Computed values

r2SCAN+rVV10 gives FeNbSe3 (P21/m, #11) an E_exfol of 20.8 meV/Å².
r2SCAN predicts that Sc2W3O12(100) (Pbcn, #60) (remark: on (100), next to O and W) has a dissociation barrier of adsorbed H2 (r2SCAN) of 1.85 eV, a r²SCAN barrier height Eb for dissociative chemisorption of gaseous H2 of 1.695 eV, a r²SCAN co-adsorption energy of adjacent H2 fragments of 0.70 eV and an energy of the H2 dissociation transition state with the r2SCAN functional of 1.69 eV.
r2SCAN+rVV10 predicts that Pb5Bi4(13-2) (C2/m, #12) has a surface energy γ of 0.44 J/m².
r2SCAN gives Ti2CrRh (P4/mmm, #123) (remark: the magnetic order is undecided) a magnetic moment per atom of 0.21 μB/atom.
r2SCAN+rVV10 gives ilmenite KSbO3 a calculated energy gap of 3.58 eV.
r2SCAN gives Ta2Ni3(105) (I4/mmm, #139) a surface energy γ of 2.59 J/m².
r2SCAN gives Gd6Ni12Si4H (Im-3m, #229) (remark: the magnetic order is undecided) a magnetic moment per atom of 1.86 μB/atom.
r2SCAN predicts that LaAu4Zn6 (P-6m2, #187) has a ΔEf of -0.42 eV/atom.
r2SCAN predicts that Co8RuGe8Te7 (P1, #1) has a G-modulus of 76 GPa and an elastic modulus of 186 GPa.
r2SCAN gives SrAu2In2(101) (Pnma, #62) a surface energy γ of 0.78 J/m².
r2SCAN+rVV10 predicts that BiCuTe2 (Pnma, #62) has a hydrogenic donor ionization energy ED of 4.6 meV, an effective Bohr radius of a hydrogenic donor of 49.9 Å and a static relative permittivity εr screening a point charge of 31.2.
PBEsol predicts that Sc5Si3 (P63/mcm, #193) has a G-modulus of 75 GPa and an elastic modulus of 176 GPa.
r2SCAN+U+rVV10 gives VMo2O6 (P42/mnm, #136) a ΔEf of -2.19 eV/atom.
r2SCAN+rVV10 predicts that Sc3GaO6 (R-3) has a CBM effective mass of 3.67 m_0.
PBE0 predicts that Lu8Y7FeO16(O2)8 (Cm, #8) has a ΔEf of -2.93 eV/atom.
r2SCAN predicts that HgCd5O6 (C2/m) has a relative mass loss Δm/m0 for the first O2 release step of 1.9 %.